Calculated properties

| compound | symmetry | theory | remark | enthalpy of formation [eV/atom] |
|---|---|---|---|---|
| tantalum niobium phosphide (Ta2NbP3) | R32 | r²SCAN+SOC | doubtful: it includes the strain energy of another functional's geometry | -1.0 |